Lu2Fe3Si5 (P4/mnc): calculated and measured properties

Band gap. Measurements give 0 eV (Sc2Fe3Si5 type, a metal, no gap). Calculations give 0.00 eV with DFT (r2SCAN).